DFT results

## zincite (ZnO), C(O), charge -1, spin 1/2, about C1 symmetry, nucleus: Zn with 1 C at 1.95 Å and 3 O at 1.99 to 2.03 Å, 1.95 Å from the atom with the most spin
DFT-HSE06 results
remark: the isotropic part lacks core polarization
zinc-67 hyperfine interaction along the principal axis of weakest coupling: 35.9 MHz
middle ⁶⁷Zn A-tensor principal value (ordered by magnitude): 37.1 MHz
⁶⁷Zn principal hyperfine coupling constant (largest in magnitude): 55.4 MHz

## InGaZnO4 (P2/m), F on O's site next to Li on Zn's site, Ga and Zn ordered in rows, charge +2, spin 1, on the O site with 3 In and 1 Zn at a mean 2.12 Å, about C1 symmetry, nucleus: Zn with 4 O at 1.93 to 1.99 Å, 2.55 Å from the atom with the most spin
DFT-HSE06 results
remark: the isotropic part lacks core polarization
zinc-67 hyperfine interaction along the principal axis of weakest coupling: -7.11 MHz
middle ⁶⁷Zn A-tensor principal value (ordered by magnitude): -9.74 MHz
⁶⁷Zn principal hyperfine coupling constant (largest in magnitude): -10.2 MHz